Computed values

According to r2SCAN on HSE06 geometries, N on O's site next to Sn on Hf's site in monoclinic HfO2 in P21/c (charge +2, spin 1/2, on the O site with 3 Hf at a mean 2.08 Å, about C1 symmetry, nucleus: Hf with 7 O at 2.05 to 2.26 Å, 3.06 Å from the atom with the most spin) (remark: the isotropic part lacks core polarization) has an A_iso(¹⁷⁷Hf) of 17.5 MHz and an axial part (A∥ − A_iso)/2 of the ¹⁷⁷Hf hyperfine tensor of 1.46 MHz.